Calculations on K2B3C3 in P321 with r²SCAN+rVV10 yield a density of 1.35 g/cm³, a cohesive energy of 5.40 eV/atom and a states at Fermi level of 0.458 per eV per atom.